DFT results

Q: What does DFT (PBEsol) give for MnV4W3 in P4/mmm?
A: The formation enthalpy is -0.11 eV/atom.

Task: estimate the PET-OMAD-S (machine-learned potential) result for GaH6K3 in Fm-3m.
Answer: formation enthalpy -0.13 eV/atom

Task: estimate the PET-OMat-S (machine-learned potential) result for ordered PbS0.6Se0.4 in C2/m.
Answer: formation enthalpy -0.55 eV/atom

Q: What does vdW-DF give for rock-salt SrS in Fm-3m?
A: The formation enthalpy is -2.55 eV/atom.
Measurements on SrS (Fm-3m) find a formation enthalpy of -452.3 kJ/mol (298 K).

Task: estimate the hybrid DFT (HSE06) result for NbCrS5 in P21/m (remark: doubtful: it includes the strain energy of another functional's geometry).
Answer: formation enthalpy -0.86 eV/atom

Q: What does hybrid DFT (HSE06) give for CoPdSb2 in P-3m1 (remark: doubtful: it includes the strain energy of another functional's geometry)?
A: The formation enthalpy is -0.25 eV/atom.

Q: What does hybrid DFT (HSE06) give for Ir3Cu in P4/mmm?
A: The formation enthalpy is 0.09 eV/atom.

Q: What does DFT (r2SCAN) give for Ni3PtAg2Cu2Al8 in Fmm2?
A: The formation enthalpy is -0.31 eV/atom.